Computed values

crystal; space group; system; method; remark; weighted surface energy of the Wulff shape [J m⁻²]; area fraction of the dominant facet family in the Wulff shape [%]; equilibrium morphology flatness; elongation of the Wulff shape; Wulff shape sphericity Ψ; formation energy of a 5-nanometer particle [eV/atom]
alpha-AlYbB4; -; -; GGA-PBEsol; -; 2.221; 30; 1.23; 1.01; 0.91; -0.307
monoclinic NiSc2Ge; No. 11; -; r2SCAN+rVV10; -; 1.443; 29; 1.03; 1.09; 0.91; -0.410
hexagonal PbPdY; No. 189; -; r²SCAN; -; 0.962; 68; 1.11; 1; 0.94; -0.639
orthorhombic BaTe2O6; No. 63; -; GGA-PBEsol; -; 0.624; 37; 1.05; 1.25; 0.92; -1.529
trigonal CrVGeC; No. 164; face: (0 0 1); GGA-PBEsol; -; 2.05; 36; 1; 1.23; 0.94; -0.180
tetragonal Ti5Sr5O13; No. 83; -; r²SCAN; -; 1.106; 24; 1; 1.08; 0.95; -3.124
triclinic CaSi2O5; -; face: (2 1 1); r2SCAN+rVV10; -; 1.25; 31; 1.386; 1.1; 0.88; -3.074
rhombohedral Re4WTi5; No. 166; -; r²SCAN; with most of the surface rearranged; 2.79; 18.1; 1; 1.02; 0.97; 0.013